Computed values

Ag2Sn3Se8 in C2/m, #12, (110) facet, film thickness 13.0 Å
functional: HISS
computed smallest direct gap: 1.630 eV